According to PBEsol, Bi diffusion in bulk Cu (remark: the same calculation in r2SCAN missed its lab check) has a migration barrier of the pair of substitutional Bi and a vacancy on Cu sites of 0.92 eV.